First-principles data

At the Stillinger-Weber (force field) level, Cd3Hg3Se2Te4 (#156) (remark: without LO-TO splitting) shows a top optical phonon of 241 cm-1.